At the HSE06 + transition-state theory with a kT/h prefactor level, Si DB with Si_2O backbonding near the interface of HfO2/SiO2/Si(001) (0.6 Å into the Si from interface 1, the upper (001) face of Si against SiO2, total charge 0, reaction: Si-H + H2O → Si-OH + H2) (remark: one path at one site in one model; the molecule starts bonded to another atom; not checked against measurements) shows a log10 of the zero-point-corrected forward rate per second (at 125 °C) of -29.3 and a log10 of the zero-point-corrected forward rate per second (at 400 °C) of -11.8.

At the B3LYP-D4/C-PCM with no outer waters level, [Bi(C6H5O7)(H2O)4] dissolved in water (distorted capped trigonal prismatic, singlet, ligand bound by 1 alcohol O and 2 carboxyl O, protonated at carboxyl O; ligand, in any protonation state: citrate) shows a O-H bond length of the most positive H of 0.971 Å, a zero-point energy of 555.9 kJ/mol and a coordination number of Bi of 7.

According to ωB97X-D3(BJ), the reactant complex of the gas-phase abstraction Ru(C2H5)Cp(CO)2 + CH3 → Ru(CH3CH)Cp(CO)2 + CH4 (doublet state) has a C-H distance (bond that the reaction breaks) of 1.10 Å, a C-H Mayer bond order (bond that the reaction breaks) of 0.94, a C-H distance (bond that the reaction forms) of 2.75 Å and a C-H Mayer bond order (bond that the reaction forms) of 0.02.

At the PW6B95-D3(BJ)//ωB97X-D3(BJ) level, an intermediate of the gas-phase ligand exchange Ru(Me-amd)2(CO)2 + AlH3 → RuH(Me-amd)(CO)2 + AlH2(Me-amd) (singlet, with both the old and the new bonds; Me-amd: N,N'-dimethylacetamidinate) (remark: not checked against measurements) shows an enthalpy at 298 K relative to the separated reactants of -218.3 kJ/mol.